| formula | symmetry | system | theory | remark | binding energy to the dislocation (positive if they attract, Fermi level at mid-gap, charge 0 at the core and -1 in the bulk) [eV] | binding energy to the dislocation (positive if they attract, charge 0) [eV] | binding energy to the dislocation (positive if they attract, charge -1) [eV] |
|---|---|---|---|---|---|---|---|
| SiC | F-43m | substitutional Sc on the Si site at the C-core 90° Shockley partial, Burgers vector 1/6⟨112⟩, line along ⟨110⟩, glide plane (111), core structure: glide set, with the double-period reconstruction, one defect per 12.3 Å of line | r2SCAN | this method missed its lab check in Si | 1.49 | 2.04 | 1.44 |